Calculated properties

| compound | symmetry | case | theory | remark | result |
|---|---|---|---|---|---|
| Ca2Sn | Pnma | elements: metals | r2SCAN+rVV10 | another defect is cheaper | energy of the cheapest swap of two unlike atoms 4.39 eV |
| V7Mn6Fe2 (110) | I4/mmm, No. 139 | - | r²SCAN | - | work function 4.54 eV |
| Rb2Ir3O8 | R-3m, No. 166 | - | r²SCAN | - | bulk modulus 73 GPa |
| Ca3Lu2Ge5 | Cmcm | - | r²SCAN | - | energy of formation -0.78 eV per atom |
| NaLiRh5CuAu4In20 | Cm, No. 8 | - | r²SCAN | - | shear modulus 30 GPa; Young's modulus 81 GPa |
| Ir8Pd3Hg3CdGa3Al6 | Pmm2, No. 25 | - | PBEsol | - | density 13.68 g/cm³; energy above competing phases 9 meV/atom; states at Fermi level 0.27 per eV per atom |
| NaNb4W2Bi | P4/nmm | - | r2SCAN+rVV10 | - | density 10.10 g/cm³; energy above competing phases 122 meV/atom; cohesive energy 5.96 eV/atom; states at Fermi level 0.69 per eV per atom |
| Sc5Hf6N12 | P-3m1 | (0001) surface | r²SCAN | on (0001), O next to Hf, H to N | energy of H2O's fragments side by side in r2SCAN -1.49 eV |